DFT results

Calculations on Sn incorporated on the Nb sublattice (Sn_{Nb}) in Cr3Si-type Nb3Si (sublattice concentration 1/24) with PBEsol yield a substitution energy of 0.46 eV.
With mBEEF, we obtain for Pt substituting for Hf (site 2 of 3) in Hf3ZrS7Se in Pm (1 in 6) (remark: doubtful: it includes the strain energy of another functional's geometry) a substitution energy of 5.04 eV.
Calculations on P incorporated on the As sublattice (P_{As}) (site 3 of 4) in CoPdAs6 in C2/m, monoclinic (sublattice concentration 1/24) with r2SCAN yield a substitution energy of -0.02 eV.
Calculations on Zn incorporated on the Au sublattice (Zn_{Au}) in L12 AuCu3 (sublattice concentration 1/8) with r2SCAN+SOC yield a substitution energy of 0.08 eV.
With SCAN+rVV10, we obtain for Se incorporated on the As sublattice (Se_{As}) (site 1 of 2) in ordered GaAs0.75Sb0.25 in Pmm2, orthorhombic (sublattice concentration 1/12) (remark: doubtful: it includes the strain energy of another functional's geometry) a substitution energy of 0.46 eV.
Calculations on Pd substituting for Au (site 2 of 2) in Au in C2/m (1 in 27) with MACE-MPA-0 (machine-learned potential) yield a substitution energy of -0.30 eV.
With PBEsol, we obtain for Hf incorporated on the Sc sublattice (Hf_{Sc}) (site 1 of 3) in MgSc3Pt2 in Pmc21, orthorhombic (sublattice concentration 1/12) a substitution energy of 0.32 eV.
With PET-MAD-S 1.6 (machine-learned potential), we obtain for Y incorporated on the Zr sublattice (Y_{Zr}) in Zr2PdAl3 in R-3m, rhombohedral (sublattice concentration 1/8) a substitution energy of 0.35 eV.
Calculations on Sb substituting for Te in Cd2HgSeTe2 in C2 (1 in 8) with r2SCAN yield a substitution energy of 1.32 eV.
With PBEsol, we obtain for Hf incorporated on the Ti sublattice (Hf_{Ti}) in TiW7 in Im-3m, cubic (sublattice concentration 1/4) a substitution energy of 0.60 eV.
Calculations on Br incorporated on the Se sublattice (Br_{Se}) (next to 6 Pb) in PbSnSe2 in R-3m, rhombohedral (sublattice concentration 1/16) with SCAN+rVV10 (remark: doubtful: it includes the strain energy of another functional's geometry) yield a substitution energy of -0.05 eV.
Calculations on Ni incorporated on the Pd sublattice (Ni_{Pd}) in V7Pd in I4/mmm, tetragonal (sublattice concentration 1/4) with PBEsol yield a substitution energy of 0.26 eV.
With vdW-DF-cx, we obtain for O incorporated on the S sublattice (O_{S}) (site 4 of 4) in Sc5S7 in C2/m, monoclinic (sublattice concentration 1/21) (remark: doubtful: it includes the strain energy of another functional's geometry) a substitution energy of -1.29 eV.
Calculations on Pb substituting for Ag in CsAgO in I4/mmm (1 in 12) with r2SCAN yield a substitution energy of 0.34 eV.
Calculations on P incorporated on the N sublattice (P_{N}) (next to 1 Al and 3 Ga) in InGa3Al2N6 in P31m, trigonal (sublattice concentration 1/18) with MACE-MPA-0 (machine-learned potential) yield a substitution energy of 2.18 eV.
With HSE06, we obtain for Ge incorporated on the Al sublattice (Ge_{Al}) in strontium thioaluminate in Cccm, orthorhombic (sublattice concentration 1/12) (remark: doubtful: it includes the strain energy of another functional's geometry) a substitution energy of 3.41 eV.